1. uncovered Ru(0001) compared with a SiOCH surrogate, methylated amorphous SiO2 carrying 2.8 Si-bound CH3 and 1.4 OH per nm², initial uptake of RuO4 after the inhibitor 1,3-dimethylimidazol-2-ylidene (100 Pa; a full layer wherever it stays), precursor pressure of 10 Pa: transition-state theory on rev-vdW-DF2//r2SCAN+rVV10 (no better than guessing on published processes) (remark: this method missed its lab check on sticking probabilities; first steps on ideal surfaces, not a film's selectivity; one patch of a glass that a learned potential made; the slab may have a lower form; this approach missed its lab check on selectivity; uptake on Ru(0001) may be too high; uptake on SiOCH may be too low) log10 of the ratio of the uptake rate on Ru(0001) to that on SiOCH at 150 °C 13.8, log10 of the ratio of the uptake rate on Ru(0001) to that on SiOCH at 250 °C 11.9, log10 of the ratio of the uptake rate on Ru(0001) to that on SiOCH at 350 °C 10.6